DFT results

When $\mathrm{Rh_{i}}$ in β-Si$_{3}$N$_{4}$ (net spin 1 μB at charge -2 and 0 μB at charge -3) is calculated with r2SCAN + one-dimensional multiphonon theory with HSE06 coupling (remark: one charge is never the lowest (negative U); the same atoms are lower as another defect; the repulsion is overstated; such values missed their lab check badly, and real capture can be far faster), the direct multiphonon electron capture cross-section at room temperature, charge state -2 is 1.8e-19 cm².